WPtSi (Cmcm)
functional: DFT-r2SCAN
volume: 15 Å³/atom